According to HSE06 on r2SCAN geometries, bulk InSb (F-43m) in which 3.12% of the antimony sites are occupied by tellurium (impurity density 4.5×10²⁰ cm⁻³) (neutral dopants in a periodic supercell, lattice constants fixed at the undoped r2SCAN+rVV10 values, without SOC) (remark: not checked against measurements) has a relative band velocity at EF (doped/undoped, with the dopant-array band-folding correction) of 0.98, an unfolded spectral weight at the Fermi level of 97 %, a projection of the band onto Te atoms at the Fermi surface of 2.6 % and a pre-doping band weight on the replaced atom at EF of 1.5 %.